DFT results

At the AM05 level, Fe2RuCd3 (No. 123) shows a net magnetization of 0.96 μB/atom. According to PBEsol, CdPb3Sn2S6 (No. 6) has a formation enthalpy of -0.52 eV/atom. At the PBEsol level, MoSi2-type Ti2Pd (No. 139) shows a lowest zone-centre optic mode frequency (negative when imaginary) of 157.0 cm⁻¹. According to PET-OMat-S (machine-learned potential), Ti2Sn (No. 194) (ε_biax = +1.5% in the (0001) plane) (remark: without LO-TO splitting) has a highest optical phonon frequency at Γ of 276 cm⁻¹. At the PET-OMat-S (machine-learned potential) level, CaNi4O8 (No. 166) (-0.5% strain applied along the [0001] axis) shows a cell volume per atom of 12.1 Å3/atom. At the PBEsol level, PtPdTe4 (No. 164) (remark: without LO-TO splitting) shows a highest optical phonon frequency at Γ of 188 cm⁻¹. According to HSE06, LaAu4Sb (No. 216) has a cell volume per atom of 21.7 Å3/atom. According to PBEsol, InGa2Al2As5 (No. 119) (-3% strain applied along the [110] axis) (remark: without LO-TO splitting) has a highest optical phonon frequency at Γ of 380 cm⁻¹. At the PBEsol level, SrMgTe2 (No. 166) shows a directionally averaged hole effective mass (harmonic mean) of 0.288 m_e, a Hill-averaged shear modulus GH of 22.96 GPa, a modulus of elasticity (Hill average) of 58.31 GPa, an elastic stiffness constant C11 of 69.27 GPa and an elastic stiffness constant C12 of 27.05 GPa. According to r2SCAN, ZnPb2HgS4 (P-42m) has a CBM effective mass of 0.30 m_e. According to SevenNet-l3i5 (machine-learned potential), Mg2Cd2Zn2Se3S3 (No. 1) has a formation enthalpy of -0.90 eV/atom. According to PBEsol, KAg2PTe4 (I-42m) has a cell volume per atom of 31.3 Å3/atom.